1. In3Au4La (R-3m, rhombohedral): r2SCAN calculated VBM–CBM gap 0.0 eV
2. Al4Fe8Y (I4/mmm, tetragonal): r2SCAN calculated VBM–CBM gap 0.0 eV
3. K2Mg3S4 (P2/c): r2SCAN+rVV10 calculated VBM–CBM gap 3.8 eV
4. Fe8CoZn3O16 (P-4m2, tetragonal): HSE06 calculated VBM–CBM gap 2.1 eV
5. Pa4BaO10 (R-3m, rhombohedral): HSE06 calculated VBM–CBM gap 0.3 eV
6. FeZnAc2O6 (C2/m, monoclinic): HSE06 calculated VBM–CBM gap 0.0 eV
7. LaRhCuP2 (I-4m2): r2SCAN calculated VBM–CBM gap 0.0 eV
8. FeFrTe2 (Immm, orthorhombic): r2SCAN+rVV10 calculated VBM–CBM gap 0.8 eV
9. Pt2Ca2Ge (Fdd2, orthorhombic): HSE06 calculated VBM–CBM gap 0.0 eV
10. GaMoVC (P63mc, hexagonal): r2SCAN calculated VBM–CBM gap 0.0 eV
11. LiB13C2 (Imma, orthorhombic): HSE06 calculated VBM–CBM gap 3.4 eV
12. Sr3Ce2HfP6 (C2/m): r2SCAN+rVV10 calculated VBM–CBM gap 0.6 eV
13. MgCaRb2Sb2 (P-4m2, tetragonal): HSE06 calculated VBM–CBM gap 1.8 eV
14. Mn3K2Br8 (C2/m, monoclinic): HSE06 calculated VBM–CBM gap 4.5 eV
15. PtFe4Hf (F-43m, cubic): r2SCAN calculated VBM–CBM gap 0.0 eV
16. SmNaSiO4 (Pnma, orthorhombic): HSE06 (remark: 4f levels left out) calculated VBM–CBM gap 5.8 eV
17. MnHg2F8 (C2/m, monoclinic): r2SCAN+U calculated VBM–CBM gap 2.4 eV
18. LuOHSe (P21/m, monoclinic): HSE06 calculated VBM–CBM gap 3.1 eV
19. CrGeSe3 (P21/m, monoclinic): HSE06 calculated VBM–CBM gap 0.2 eV
20. MgLi4PoO6 (C2, monoclinic): HSE06 calculated VBM–CBM gap 3.5 eV
21. Be2FrF5 (C2, monoclinic): HSE06 calculated VBM–CBM gap 8.8 eV
22. FeCu2Li3O6 (C2/m, monoclinic): r2SCAN+U calculated VBM–CBM gap 0.8 eV
23. PaPb2Rb3S6 (C2/m, monoclinic): HSE06 calculated VBM–CBM gap 2.7 eV
24. Fe4PrB4 (P42/n, tetragonal): r2SCAN (remark: 4f levels left out) calculated VBM–CBM gap 0.0 eV
25. BeY2O4 (Pnma, orthorhombic): HSE06 calculated VBM–CBM gap 5.8 eV
26. AgP3O9 (C2221, orthorhombic): HSE06 calculated VBM–CBM gap 1.6 eV
27. Ce2InBr8 (C2/m): HSE06 calculated VBM–CBM gap 0.7 eV
28. Tl3CO3F (P63/m, hexagonal): HSE06 calculated VBM–CBM gap 3.6 eV
29. AuYSi2 (P21/m, monoclinic): r2SCAN calculated VBM–CBM gap 0.0 eV
30. Y8Ge3Se3S (R-3m): r2SCAN+rVV10 calculated VBM–CBM gap 0.0 eV
31. Sr2Fe3SbP6O24 (R3, rhombohedral): HSE06 calculated VBM–CBM gap 4.0 eV
32. BaAl2Si3O4N4 (Cmc21): HSE06 calculated VBM–CBM gap 5.0 eV